Calculated properties

Formula, Space group, System, Theory, Remark, Result
spinel cadmium indium oxide, #227, "neutral cadmium vacancy defect (Vac_Cd), 28-atom host supercell", PBE0, -, calculated HOMO-LUMO energy gap ΔEHL 2.122 eV; net μ_spin per cell 2 Bohr magnetons; highest spin moment of any atom 0.448 Bohr magnetons
monoclinic Ga3AlP2Sb2, #8, "tellurium on the antimony site (Te_Sb) (next to 2 Al and 2 Ga), 1 in every 8 substituted", PBE, -, calculated HOMO-LUMO energy gap ΔEHL 0.000 eV
tetragonal Pb3ZrTi2O9, #99, "gold on the lead site (Au_Pb) (site 3 of 3), 1 in every 6 substituted", HSE06, -, calculated HOMO-LUMO energy gap ΔEHL 1.833 eV; net μ_spin per cell 1 Bohr magnetons; highest spin moment of any atom 0.511 Bohr magnetons
triclinic SnSi7Ge8, #1, "boron on the silicon site (B_Si) (site 2 of 7), 1 in every 14 substituted", PBE, -, calculated HOMO-LUMO energy gap ΔEHL 0.000 eV
trigonal Ti2Si3C5, #156, "neutral silicon vacancy defect (Vac_Si) (site 1 of 3), 30-atom host supercell", PBE0, "doubtful: the moment doesn't fit the electron count, so bands are partly filled on this k-mesh", calculated HOMO-LUMO energy gap ΔEHL 0.000 eV; net μ_spin per cell 0.667 Bohr magnetons; highest spin moment of any atom 0.337 Bohr magnetons
GeSiO4, C2221, "N substituting for O (site 2 of 2), 1 in 16", HSE06@PBE, -, calculated HOMO-LUMO energy gap ΔEHL 3.047 eV; net μ_spin per cell 1 Bohr magnetons; highest spin moment of any atom 0.297 Bohr magnetons
tetradymite-type Sb2SeTe2, R-3m, "neutral Se-on-Sb antisite, under +2% of biaxial strain in the (0001) plane, 35-atom cell", LDA, -, calculated HOMO-LUMO energy gap ΔEHL 0.000 eV
triclinic In4Al2As3Sb3, #1, "neutral antimony antisite on the indium site (Sb_In) (site 4 of 4), 24-atom host supercell", PBEsol, -, calculated HOMO-LUMO energy gap ΔEHL 0.000 eV
tetragonal AgAuF4 (silver tetrafluoroaurate), #140, "sodium on the silver site (Na_Ag), 1 in every 4 substituted", HSE06@PBE, -, calculated HOMO-LUMO energy gap ΔEHL 2.881 eV
tetragonal LiScCoH5, #129, "hafnium on the scandium site (Hf_Sc), 1 in every 4 substituted", r2SCAN, -, calculated HOMO-LUMO energy gap ΔEHL 0.000 eV
ScBi2FeO6, R3, "Mn substituting for Fe, 1 in 4", r2SCAN, not the ground state, calculated HOMO-LUMO energy gap ΔEHL 0.943 eV
tetragonal Ca2Ge (dicalcium germanide), #139, "sodium on the calcium site (Na_Ca), doped at 1 in 16, biaxially strained by +1.5% in the (001) plane", PBE, -, calculated HOMO-LUMO energy gap ΔEHL 0.000 eV
trigonal Ga4TeSe2S, #156, "germanium on the gallium site (Ge_Ga) (site 2 of 4), 1 in every 16 substituted", PBE+D3(BJ), "doubtful: the moment doesn't fit the electron count, so bands are partly filled on this k-mesh", calculated HOMO-LUMO energy gap ΔEHL 0.000 eV
tetragonal LiF (lithium fluoride), #139, "neutral interstitial hydrogen atom (H_i), 32-atom supercell at +0.5% (001) epitaxial strain", PBE0@PBE, -, calculated HOMO-LUMO energy gap ΔEHL 4.992 eV; net μ_spin per cell 1 Bohr magnetons; highest spin moment of any atom 0.242 Bohr magnetons
Y2Sc3N5, Immm, "C substituting for N (site 1 of 3), 20% C", revPBE, -, calculated HOMO-LUMO energy gap ΔEHL 0.000 eV
triclinic SiGe, #1, -, PBE, -, calculated HOMO-LUMO energy gap ΔEHL 0.000 eV